First-principles data

According to rVV10, TaPtS3Se (P3m1) has an energy of formation of -0.7 eV per atom.

According to PET-MAD-S 1.6 (machine-learned potential), SrYLiSe3 (Cmcm) has an energy of formation of -2.1 eV per atom.

According to HSE, CsBiSTe (R3m) has an energy of formation of -0.7 eV per atom.

At the MACE-MPA-0 (machine-learned potential) level, CuInAlGa3O8 (R3m) shows an energy of formation of -1.9 eV per atom.

According to GGA-PBEsol, BiSb3In4O12 (Pm) has an energy of formation of -1.4 eV per atom.

According to MS1, LaCuSe2 (C2/m) (remark: doubtful: it includes the strain energy of another functional's geometry) has an energy of formation of -1.3 eV per atom.

At the r²SCAN level, LaAuCo2 (R3m) shows an energy of formation of -0.2 eV per atom.

At the TPSS level, Hf2Ti2Se5S3 (P1) (remark: doubtful: it includes the strain energy of another functional's geometry) shows an energy of formation of -1.3 eV per atom.

According to MS-B86bl, IrAl2 (P-62m) has an energy of formation of -0.8 eV per atom.

According to r2SCAN+rVV10, MgPd3Cu2 (P-3m1) has an energy of formation of -0.4 eV per atom.

At the GGA-PBEsol level, η-Hf3N2 (R-3m) shows an energy of formation of -1.6 eV per atom.

At the PET-OMAD-S (machine-learned potential) level, TiCu2 (P6/mmm) shows an energy of formation of -0.1 eV per atom.

At the LDA level, Ca8CoPt (Fm-3m) shows an energy of formation of -0.2 eV per atom.

According to SCAN+rVV10, Mg5SSeTe3 (R3m) has an energy of formation of -1.2 eV per atom.

At the GGA-PBEsol level, chalcopyrite CuGaS2 (I-42d) shows an energy of formation of -0.6 eV per atom.

At the PET-OMat-S (machine-learned potential) level, Cs2LiScCl6 (P-3m1) shows an energy of formation of -2.3 eV per atom.